DFT results

Calculations on the reaction [C6H5N]H* + RuO4 → [C6H5N]ORuO2(OH)* at a full inhibitor layer of aniline (bound by aniline → C6H6N* + ½ H2; 5.4 per nm²), less one molecule per cell, on pristine Cu(111) (surface cell area 1.48 nm², p = 10 Pa) with transition-state theory on rev-vdW-DF2//r2SCAN+rVV10 (remark: not checked against measurements; the adsorbed precursor is ionized, so this holds only at about one per cell; with estimated vibrations) yield a lg(r_net / s⁻¹) per site, competing pathways excluded, T = 350 °C of -2.5.